Simulation summary

tetragonal K₄InBr₄Cl (I4/m, #87) by G0W0@r²SCAN, before the exciton -> calculated fundamental gap from G0W0 without electron–hole interaction 5.35 eV